compound, space group, case, theory, remark, result
α-cristobalite SiO2(101) with 2.4 OSiMe3 and 2.4 OH per nm², -, "C atom (in C5H8O2; bonded to 2 C and O) of reacted acetylacetone (enol) (turned into C6H11O2 (with CH3 from the slab, on Si)), coverage 0.61 per nm²", HSE06 ΔSCF on r2SCAN+rVV10 geometries, "its lab check passed, but had no case like this; one of several forms of this termination; other products may be lower", carbon 1s ionisation energy referred to the adsorbate-free surface's vacuum level after calibration against a single measured line 290.78 eV
YIrSi3, I4mm, r2SCAN structure, GGA-PBEsol, -, ballistic conductance per unit area across the (001) plane 0.361 ×10¹⁵ S/m²; ballistic conductance per unit area across the (100) plane 0.357 ×10¹⁵ S/m²; ballistic conductance per unit area across the (110) plane 0.361 ×10¹⁵ S/m²; ballistic conductance per unit area across the (101) plane 0.373 ×10¹⁵ S/m²; ballistic conductance per unit area across the (111) plane 0.364 ×10¹⁵ S/m²
cubic BAs, F-43m, "Hf on B's site, charge +1, Hf relaxed off the site", r2SCAN + T-matrix, not checked against measurements, resonance frequency for phonon scattering 2.2 THz
isolated neutral Nb–Os atom pair, -, "lowest-lying state found, measured from the free-atom dissociation limit", scalar-relativistic ωB97M-V, not checked against measurements, pair interaction energy at an interatomic distance of 0.8 Å 635.7 eV; pair interaction energy at an interatomic distance of 0.9 Å 375.3 eV; pair interaction energy at an interatomic distance of 1 Å 222.6 eV